Simulation summary

When ilmenite-type MnO3Sn (-0.75% biaxial strain in the (0001) plane) is calculated with DFT (PBE), the net spin moment is 0.00 μ_B/atom.